Computed values

With GGA-PBEsol, we obtain for the (10-10) trigonal Pb2SnS2Te surface [P-3m1, No. 164] (14.8 Å film) a CBM depth below vacuum of 4.12 eV.